Computed values

Q: What does MACE-MPA-0 (machine-learned potential) give for MgInAlO4 in R3m (remark: without LO-TO splitting)?
A: The top optical phonon is 670 cm-1.

Task: estimate the HSE06@PBE result for trigonal yttrium oxysulphide(11-20) surface (t_film = 7.6 Å).
Answer: electron affinity 1.6 eV